Calculations on SrHfBi4Sb2 (space group P-4m2) with PET-OMat-S (machine-learned potential) yield a volume per atom of 29.8 Å^3/atom.